Simulation summary

Ca3Al2As4 (No. 15), (110) face, top layer Ca, then As, from the bulk band edges
functional: r²SCAN
EA: 2.06 eV

ZnNiO2 (R-3m), (10-11) surface, ending in half a plane of Zn over O, from the bulk band edges
functional: HSE06
EA: 1.95 eV

LiTaO2 (No. 194), (10-10) face, top layer Ta (out of TaO2), then 2 O (out of TaO2) and 2 Li, from the bulk band edges
functional: HSE06
EA: 1.49 eV

PdF4 (No. 43), (010) face, top layer half a plane of F, then half a plane of F and Pd, from the bulk band edges
functional: HSE06
remark: The electron affinity lies outside the usual range, so it may be wrong
EA: 9.80 eV

Ca4ZrN4 (No. 2), (2-21) face, top layer CaN (out of Ca4ZrN4), then Ca3ZrN3 (out of Ca4ZrN4) and Ca4ZrN4, from the bulk band edges
functional: r²SCAN
EA: 1.36 eV

Sr2P4O12·6H2O (No. 2), (010) face, top layer 2 H, then H and O, from the bulk band edges
functional: r²SCAN
EA: 0.94 eV

Sr2GaSbO6 (I4/m), (001) surface, ending in GaSbO4 over Sr2O2, from the bulk band edges
functional: r²SCAN
EA: 4.09 eV

AgSbSe2F6 (C2/c), (100) surface, ending in AgF2 over F, from the bulk band edges
functional: r²SCAN
EA: 5.95 eV